Simulation summary

1. alpha-alumina (R-3c, No. 167), H–La complex (H_{i}–La_{Al}), charge 0, spin 1/2, about C1 symmetry, nucleus: O with 4 Al at 1.85 to 1.98 Å and 1 H at 2.08 Å, 2.08 Å from the atom with the most spin: r2SCAN on HSE06 geometries (remark: this charge is never the stable one) quadrupole coupling eQVzz/h of ¹⁷O 2.15 MHz, net spin on the atom (in its Voronoi cell) 0.046 electrons
2. amorphous Ga2O3, Ga atom (bonded to 4 O; 3.90 Å from the defect) at an O vacancy (charge 0; the missing O was bonded to 3 Ga; nearest metals Ga at 1.6 Å, Ga at 1.7 Å, Ga at 1.8 Å, Ga at 3.2 Å and Ga at 3.4 Å): HSE06 on r2SCAN geometries (remark: such values missed their lab check; a learned potential made the glass) quadrupole coupling C_Q of ⁷¹Ga -20.0 MHz